{"formula": "barium hexathiohypodiphosphate (Ba₂P₂S₆)", "sg": "No. 14", "case": "Cl at the S position, Wyckoff 4e, fractional coordinates (0.14, 0.21, 0.96), defect formation energy minimized over allowed chemical potentials", "xc": "r2SCAN+rVV10 with HSE06 band edges", "E_form (EF at midgap) [eV]": 1.38}
{"formula": "Ruddlesden-Popper Ca₃Ti₂O₇", "case": "Ni at the Ti position", "xc": "r2SCAN with HSE06 band edges", "PL band width W(300 K) for electron capture by the 0 state [eV]": 0.69}
{"formula": "HfCoSi", "sg": "Pnma", "case": "(100) surface, ending in half a plane of Hf over Co", "xc": "r²SCAN", "surface energy σ [J m⁻²]": 2.54}
{"formula": "silver nitrate (AgNO₃)", "sg": "No. 161", "case": "C at the O position", "xc": "r2SCAN with HSE06 band edges", "ε(0/+) − Ev [eV]": 0.18, "Ec − ε(0/+) [eV]": 3.40, "ε(−/0) − Ev [eV]": 2.35, "Ec − ε(−/0) [eV]": 1.23}